First-principles data

Compound  Symmetry  Case  Functional  Remark  Result
InGaZnO4  P2/m  Sn on In's site next to interstitial O, Ga and Zn ordered in rows, charge +1, C1 symmetry, local vibrational mode: the only one, mainly a stretch of O-O  r²SCAN  its lab check passed, but had no case like this; the structure may be metastable in r2SCAN  harmonic wavenumber 999 cm⁻¹; ¹⁸O-labelled mode wavenumber in the harmonic approximation (label replacing the ¹⁶O of the defect) 973 cm⁻¹; harmonic wavenumber ν̃ with oxygen-18 substituted for one oxygen-16 atom at a distance of 1.44 Å from the defect's oxygen 968 cm⁻¹
polar dissociation of an isolated Se(CF3)Cl molecule to Se(CF3)⁺ and Cl⁻ by electron impact  -  -  B2GP-PLYP-D3(BJ)//ωB97X-D3(BJ)  not checked against measurements  thermodynamic threshold (T = 0 K) 8.92 eV
substitutional Ti on W sites at the (114)[1-10] symmetric tilt grain boundary of C11b-WSi2  -  W substitutional site, 2.5 Å off the boundary plane, 1 solute/0.82 nm²  r²SCAN  not checked against measurements  segregation energy relative to a substitutional site in bulk WSi2 (negative = favorable segregation) -0.20 eV
H3PO4-mediated splitting of the Hf–O bond in the HfF3-OSi(OH)3 cluster model of hafnium silicate in aqueous media  -  3 additional explicit H₂O, etchant at 1 mol L⁻¹, path starting with binding of the new group at the metal center  ωB97M-V/C-PCM//B3LYP-D4  this method missed its lab check; the change with temperature is unreliable; rough, as its top isn't a saddle; the metal has fewer neighbors than in many solids, so may react far more easily than its film; the metal may hold too few waters; ωB97M-V's barriers on metals are below measured ones; forms with a further bridge, which can be much lower, were left out  per-bond log10 TST rate (rate in s⁻¹) for 1 M etchant at T = 80 °C -1.4; per-bond log10 TST rate (rate in s⁻¹) for 1 M etchant at T = 160 °C 1.2
one Al atom on free-standing graphene with a divacancy  -  -  rev-vdW-DF2 on r2SCAN+rVV10 geometries  the same calculation in r2SCAN+rVV10 missed its lab check  Eb at the lowest-energy site, relative to the free atom (positive = bound) 4.90 eV; ETS − E_free atom for penetration through the sheet -1.83 eV; energy of the most strongly bound site measured from the adatom state on the pristine sheet -3.76 eV; energy of the penetration transition state referenced to the adatom on the pristine sheet -0.68 eV
the gas-phase reaction TiMe2 → TiMe + Me  -  -  CCSD(T)//PBE0-D3(BJ)  a large T1 diagnostic  bond-breaking enthalpy at 298 K 272.6 kJ/mol
2×1-reconstructed Si(100) slab with both atoms of every dimer singly Cl-terminated  -  C atom (in CH3; bonded to 3 H, and to Si of the surface) of reacted AlMe3 (split into C2H6AlCl (with Cl from the slab, with no bond to the surface) and CH3 (on Si)), 0.85 nm⁻² coverage  r2SCAN+rVV10  other products may be lower  bond distance R(C–H) 1.09 Å; C–Si(surf) bond length 1.88 Å; height z (z = 0 at the top heavy atom of the adsorbate-free surface) -0.1 Å
wurtzite ZnO  P63mc  In on Zn's site next to a vacancy of Zn, charge 0, spin 1/2, about C1 symmetry, nucleus: O with 4 Zn at 1.96 to 1.98 Å, 3.0 Å from the atom with the most spin  DD-PBE0 on HSE06 geometries  -  ¹⁷O hyperfine coupling (Axx + Ayy + Azz)/3 -4.07 MHz; ¹⁷O anisotropic HFCC A_aniso (A∥ = A_iso + 2A_aniso) -6.10 MHz; ¹⁷O quadrupolar coupling constant CQ -0.50 MHz; Voronoi atomic spin population ρ 0.033 electrons
Mo  Im-3m  in tension along [210], other stresses relaxed  RPBE  not checked against measurements  nominal tensile strain at the stress maximum 12.5 %
Ge–H bond cleavage in GeF3-H by F⁻ in aqueous solution  -  associative pathway, 3 additional explicit waters, etchant concentration 1 mol/L  PBE0-D3(BJ)/SMD//B3LYP-D4  this method missed its lab check; no saddle was found, so a constrained structure stands in for it  ΔG at 25 °C from the separated reactants to the first transition state (Ge–O bond formation with hydrogen transfer) 52.4 kJ/mol
adsorbate-free W(110) surface  -  ordered monolayer of the alkyne C6H10 (R-C≡CH → RCC* + ½ H2, R = butyl), Γ = 3.54 molecules nm⁻², 1/cell  optB88-vdW on rev-vdW-DF2 geometries  not checked against measurements; noisy by about 0.05 eV  WF of the uncoated surface 5.05 eV
gas-phase reaction GaMe2(OEt) → GaMe2(OH) + C2H4  -  -  r2SCAN-D4//PBE0-D3(BJ)  not checked against measurements  enthalpy change of the reaction at 298 K 60.4 kJ/mol
reaction BH(NH3)(g) + e⁻ → BH⁻(g) + NH3⁺(g) + e⁻  -  -  CCSD(T)//ωB97X-D3(BJ)  not checked against measurements; a ground state's spin is unsure; spin-contaminated  thermodynamic threshold (T = 0 K) 10.56 eV
α-AlF3(01-12) at the pentacoordinated surface site  -  reaction Al(acnac)* + 2 F* → Al vacancy + AlF2(acnac)(g) (acnac = 4-iminopent-2-en-2-olate) at a top Al atom (originally bonded to 5 F), in-plane supercell area: 1.92 nm2  HSE06-D3(BJ)//r2SCAN+rVV10  not checked against measurements  desorption energy of the volatile etch product 5.14 eV
gas-phase reaction AsI3 + NH3 → AsI2(NH2) + HI  -  -  transition-state theory on ωB97M(2)//PBE0-D3(BJ)  not checked against measurements; the saddle lies below the separated products; the barrier from the reactants' complex may be much higher  log10 of the reaction frequency per molecule (s⁻¹) in 100 Pa of co-reactant at 200 °C -3.4; log10 of the reaction frequency per molecule (s⁻¹) in 100 Pa of co-reactant at 300 °C -2.3; log10 of the reaction frequency per molecule (s⁻¹) in 100 Pa of co-reactant at 400 °C -1.4
copper (Cu)  Fm-3m, cubic  Zr-C pair (Zr on Cu's site and interstitial C), supercell of 108 sites, pair distance 2.10 Å, 4 shared host neighbours, C with 5 neighbouring Cu  r²SCAN  not checked against measurements  binding energy (positive for attraction) 0.506 eV